Crystal; Theory; Remark; Electron Schottky barrier [eV]; Hole Schottky barrier [eV]
Zr₂Ag contact to β-Ga₂O₃ (100); r2SCAN with HSE06 band edges; this method failed its lab check; -0.11; 4.30
film of I4₁/amd Zr₉S₂ (101) on P4₂/mnm MgSb₂O₆ (101); r2SCAN+rVV10 with HSE06 band edges; this method failed a lab check: a barrier's change between two metals on one substrate; -0.26; 3.53